Calculated properties

r2SCAN+rVV10 on rescaled rev-vdW-DF2 geometries run on subsurface interstitial N under the Mo(100) surface, 1.3 N atoms/nm², most stable site 2.15 to 4.3 Å deep (remark: the same calculation in rev-vdW-DF2 missed its lab check on pure metals) finished: reaction energy ΔE for NH₃(g) → absorbed N + 3/2 H₂(g) (ΔE < 0 exothermic) = 1.13 eV
rev-vdW-DF2 run on interstitial Cl atom beneath the NiAl(100) surface with Al termination, 1.5 Cl atoms/nm², most stable site 2.15 to 4.3 Å deep (remark: this method missed its lab check on pure metals; the clean slab may be magnetic; a host atom moved far off its site; metastable, as a structure with a displaced host atom lies over 1 eV lower) finished: energy of absorption per Cl atom from HCl gas, releasing ½ H₂ gas (negative for exothermic uptake) = 5.10 eV
r2SCAN+rVV10 on rescaled rev-vdW-DF2 geometries run on subsurface interstitial C under the Ti(0001) surface, 1.9 C atoms/nm², most stable site up to 2.15 Å deep (remark: the same calculation in rev-vdW-DF2 missed its lab check on pure metals; magnetic, but relaxed without spin) finished: carbon absorption energy from CH₄ gas with release of 2 H₂ to the gas phase (positive = endothermic) = -0.41 eV, ΔE relative to on-surface C = -0.74 eV
rev-vdW-DF2 run on subsurface S (interstitial) at stepped Ru(101̄5), 1.0 S atoms/nm², most stable site 2.15 to 4.3 Å deep (remark: this method missed its lab check on pure metals; a host atom moved far off its site; metastable, as a structure with a displaced host atom lies over 1 eV lower) finished: ΔE_abs of S vs. gas-phase H₂S − H₂ (negative = exothermic) = 3.55 eV, ΔE relative to on-surface S = 6.45 eV
RPBE on rescaled rev-vdW-DF2 geometries run on interstitial O atom beneath the PtSi(011) surface with Si termination, axes b < a < c, 1.3 O atoms/nm², most stable site 2.37 to 4.73 Å deep (remark: the same calculation in rev-vdW-DF2 missed its lab check on pure metals) finished: ΔE_abs of O vs. gas-phase H₂O − H₂ (negative = exothermic) = 2.13 eV
BEEF-vdW on rescaled rev-vdW-DF2 geometries run on subsurface N interstitial in RhAl(110) (Al/Rh termination), 1.3 N atoms/nm², most stable site up to 2.15 Å deep (remark: the same calculation in rev-vdW-DF2 missed its lab check on pure metals) finished: reaction energy ΔE for NH₃(g) → absorbed N + 3/2 H₂(g) (ΔE < 0 exothermic) = 2.83 eV, ΔE relative to on-surface N = 1.66 eV
RPBE on rescaled rev-vdW-DF2 geometries run on interstitial boron just below the rhodium (110) surface, 1.6 B atoms/nm², most stable site up to 2.15 Å deep (remark: the same calculation in rev-vdW-DF2 missed its lab check on pure metals; a host atom moved far off its site) finished: reaction energy ΔE for BH₃(g) → absorbed B + 3/2 H₂(g) (ΔE < 0 exothermic) = -1.17 eV, ΔE relative to on-surface B = 0.38 eV